DFT results

formula	symmetry	theory	remark	magnetization M [Bohr magnetons per atom]
Co4F15	#10	r2SCAN+U	the magnetic order is undecided	0.00